Computed values

BaSr<sub>2</sub>S<sub>3</sub> (space group P-3m1) by r2SCAN+rVV10 → Bader volume averaged over Ba sites 26.8 Å3, Bader volume averaged over Sr sites 19.2 Å3, Bader volume averaged over S sites 36.2 Å3
CaAgGa (space group Imm2) by r²SCAN → average net Bader charge per Ca atom 1.39 e, average net Bader charge per Ag atom -0.84 e, average net Bader charge per Ga atom -0.55 e
RbMoO<sub>2</sub>(AsO<sub>4</sub>) (space group Fddd) by r²SCAN → calculated energy band gap 3.00 eV
Tl<sub>2</sub>BaSe<sub>2</sub> (space group R-3m) by r2SCAN+rVV10 → m*<sub>DOS</sub> (electrons) 1.8 m_0, CB effective density of states at 300 K 5.9e+19 cm⁻³, spacing of the two lowest CBs 0.57 eV, effective mass (holes) 0.40 m_0, m*<sub>DOS</sub>,h 0.38 m_0, effective density of states at the valence band edge at 300 K 5.8e+18 cm⁻³
Ca<sub>3</sub>Cd<sub>2</sub>Tl (space group Cmmm) by r²SCAN → Fermi-level density of states 0.53 per eV per atom
K<sub>5</sub>AgI<sub>4</sub> (space group I4/mmm) by r2SCAN+rVV10 → formation energy per atom -1.29 eV/atom
YSiSe3 (space group P21/c) by r2SCAN with spin–orbit coupling → hole-band spin splitting 0.00 meV, valence-band spin-splitting constant 0.00 eV Å, spin-splitting energy ΔE (CB) 0.00 meV, CB spin-splitting coefficient α 0.00 eV Å
In<sub>4</sub>Bi<sub>5</sub> (space group C2/m) by r2SCAN+rVV10 → imaginary part of the interband dielectric function at 0.5 eV 230, imaginary part of the interband dielectric function at 0.75 eV 114, imaginary part of the interband dielectric function at 1 eV 67, imaginary part of the interband dielectric function at 1.25 eV 42, imaginary part of the interband dielectric function at 1.5 eV 27, imaginary part of the interband dielectric function at 2 eV 11
MnZrCl6 (space group R-3) by r2SCAN+U+rVV10 shifted to the HSE06 gap → n<sub>o</sub>(589 nm) 2.04, index of refraction for c-polarized light (589 nm) 2.06
La<sub>4</sub>SbAs<sub>2</sub>P (space group P2/m) by r2SCAN+rVV10 → bulk modulus K 69 GPa
Ag<sub>6</sub>Cu<sub>6</sub>Sb<sub>4</sub>SeS<sub>12</sub> (space group I-43m), Mössbauer signal from 121Sb nuclei by r²SCAN → δ(Sb) relative to InSb -3.40 mm/s, antimony nuclear quadrupole coupling e²Qq 9.89 mm/s, V<sub>zz</sub> at the Sb nucleus -22.6 ×10²¹ V/m², EFG asymmetry (Sb) 0.00
Ca<sub>2</sub>RhCu<sub>3</sub> (space group R-3m) by r²SCAN → V<sub>zz</sub> at the Cu nucleus -6.32 ×10²¹ V/m², EFG asymmetry (Cu) 0.32, magnitude of the Cu quadrupole coupling constant 33.6 MHz, highest Cu NQR frequency 17.1 MHz
Sr2GaNbO6 (space group C2/m) by r²SCAN → crystallographic density D<sub>x</sub> 5.87 g/cm³
PbNbF<sub>6</sub> (space group C2/m) by r²SCAN → CBM effective mass 8.30 m_0
ScCu<sub>8</sub>Zn<sub>4</sub> (space group I4/mmm) by r²SCAN → average net Bader charge per Sc atom 1.66 e, average net Bader charge per Cu atom -0.21 e, average net Bader charge per Zn atom 0.00 e
KIrH2Cl8 (space group P-1) by r2SCAN+rVV10 → CBM effective mass 6.30 m_0
Sr<sub>8</sub>In<sub>2</sub>Sn (space group C2/m) by r²SCAN → shear elastic modulus 12.9 GPa, E 31.9 GPa, transverse contraction ratio 0.24, crystallographic density D<sub>x</sub> 3.86 g/cm³, bulk modulus −V(∂P/∂V) 19.4 GPa, universal anisotropy index A^U 1.1
Ba<sub>2</sub>CaSn<sub>6</sub> (space group P-3m1) by r²SCAN → first-neighbor distance r(Sn–Sn) 3.04 angstrom, first-neighbor distance r(Ca–Sn) 3.25 angstrom, first-neighbor distance r(Ba–Sn) 3.67 angstrom
Li3TbBi2S6 (space group C2/m) by r2SCAN shifted to the HSE06 gap → refractive index in the long-wavelength limit 2.79, high-frequency dielectric constant ε<sub>∞</sub> 7.79, refractive index n (λ = 589 nm) 3.05, optical birefringence (λ → ∞) 0.140, birefringence (λ = 589 nm) 0.192, Abbe value 8.6
NiCu<sub>3</sub> (space group R-3m) by r²SCAN → 400–700 nm absorption cross section per volume of a sphere in water in the small-particle limit 21 μm²/μm³, 700–1350 nm absorption cross section per volume of a sphere in water in the small-particle limit 4.0 μm²/μm³
Ba<sub>2</sub>SiPo<sub>2</sub>S<sub>2</sub> (space group P2<sub>1</sub>/m) by r2SCAN+rVV10 → barycentre of the filled part of the S 3p band referenced to the valence band edge E<sub>v</sub> -2.99 eV
Ti<sub>2</sub>Rh<sub>5</sub>P (space group Pbam) by r²SCAN → imaginary part of the interband dielectric function at 0.5 eV 60, imaginary part of the interband dielectric function at 0.75 eV 49, imaginary part of the interband dielectric function at 1 eV 34, imaginary part of the interband dielectric function at 1.25 eV 32, imaginary part of the interband dielectric function at 1.5 eV 31, imaginary part of the interband dielectric function at 2 eV 28
Sc<sub>2</sub>ZrSnC (space group P4/mmm) by r²SCAN → unscreened Drude plasma energy 3.57 eV, smallest eigenvalue of the unscreened plasma frequency tensor 3.41 eV, position of the lowest plasmon resonance 16.31 eV, solar absorptance α<sub>s</sub> (opaque) 54 %, daylight transmittance of a 10 nm film 30 %, hyperbolic bandwidth 0.00 eV
C<sub>4</sub>H<sub>16</sub>N<sub>10</sub>O<sub>6</sub>Se (space group P-1) by r2SCAN+rVV10 shifted to the HSE06 gap → refractive index n at 4° from [010] (λ = 589 nm) 1.52, refractive index at 589 nm in a direction 33° from the a axis 1.72, n at 589 nm along the indicatrix axis 45° from the crystallographic c axis 1.76